First-principles data

r2SCAN predicts that an In atom (bonded to 5 O; to 6 O without the defect; 2.23 Å from the defect) at an O vacancy (charge +2; the missing O was bonded to 3 In and 1 Zn; nearest metals In at 2.2 Å, In at 2.4 Å, In at 2.8 Å, In at 3.3 Å and Zn at 3.5 Å) in reduced-density amorphous InGaZnO<sub>4</sub> (ρ = 5.53 g cm⁻³) (remark: such values missed their lab check, which had only other elements; a learned potential made the glass; includes a lasting rearrangement of the glass) has a ¹¹⁵In C_Q of 380 MHz and a η (EFG) of 0.40.